According to HSE06 with spin-orbit coupling, BiInTe₂ (R3̄m) has a HSE06+SOC band gap of 0.15 eV and an E_inv (HSE06, negative for inverted bands) of 0.63 eV.